{"compound": "PuOTe", "space_group": "P4/nmm", "method": "r2SCAN", "mean specific surface energy of the Wulff polyhedron [J m-2]": 0.32, "area fraction of the dominant facet family in the Wulff shape [%]": 65, "flatness of the Wulff construction": 4.72, "elongation of the Wulff polyhedron": 1, "particle sphericity from the Wulff construction": 0.65, "5 nm particle formation energy [eV per atom]": -2.342}
{"compound": "SbP₄", "space_group": "C2/m", "method": "r2SCAN+rVV10", "remark": "with most of the surface rearranged", "mean specific surface energy of the Wulff polyhedron [J m-2]": 0.37, "area fraction of the dominant facet family in the Wulff shape [%]": 35, "flatness of the Wulff construction": 1.86, "elongation of the Wulff polyhedron": 1.65, "particle sphericity from the Wulff construction": 0.78, "5 nm particle formation energy [eV per atom]": 0.132}
{"compound": "Y15Ge32", "space_group": "P321", "method": "r2SCAN", "mean specific surface energy of the Wulff polyhedron [J m-2]": 0.59, "area fraction of the dominant facet family in the Wulff shape [%]": 55, "flatness of the Wulff construction": 2.48, "elongation of the Wulff polyhedron": 1, "particle sphericity from the Wulff construction": 0.80, "5 nm particle formation energy [eV per atom]": -0.487}
{"compound": "Sc13Ge16", "space_group": "Cmcm", "method": "r2SCAN", "remark": "with most of the surface rearranged", "mean specific surface energy of the Wulff polyhedron [J m-2]": 0.61, "area fraction of the dominant facet family in the Wulff shape [%]": 62, "flatness of the Wulff construction": 2.98, "elongation of the Wulff polyhedron": 1.17, "particle sphericity from the Wulff construction": 0.71, "5 nm particle formation energy [eV per atom]": -0.649}
{"compound": "BiLi₂Cs", "space_group": "Pmmn", "method": "r2SCAN+rVV10", "mean specific surface energy of the Wulff polyhedron [J m-2]": 0.36, "area fraction of the dominant facet family in the Wulff shape [%]": 41, "flatness of the Wulff construction": 1.21, "elongation of the Wulff polyhedron": 1, "particle sphericity from the Wulff construction": 0.93, "5 nm particle formation energy [eV per atom]": -0.524}
{"compound": "NiCo₅La₂BaSi₆", "space_group": "I4̄m2", "method": "r2SCAN", "mean specific surface energy of the Wulff polyhedron [J m-2]": 1.29, "area fraction of the dominant facet family in the Wulff shape [%]": 30, "flatness of the Wulff construction": 1.7, "elongation of the Wulff polyhedron": 1, "5 nm particle formation energy [eV per atom]": -0.401}
{"compound": "beta-WSnO₄", "method": "r2SCAN", "mean specific surface energy of the Wulff polyhedron [J m-2]": 0.27, "flatness of the Wulff construction": 1, "elongation of the Wulff polyhedron": 1, "particle sphericity from the Wulff construction": 0.94, "5 nm particle formation energy [eV per atom]": -1.962}
{"compound": "Ni₁₃Ca₃Sr", "space_group": "R3m", "method": "r2SCAN", "mean specific surface energy of the Wulff polyhedron [J m-2]": 0.60, "area fraction of the dominant facet family in the Wulff shape [%]": 72, "flatness of the Wulff construction": 4.88, "elongation of the Wulff polyhedron": 1, "particle sphericity from the Wulff construction": 0.61, "5 nm particle formation energy [eV per atom]": 0.093}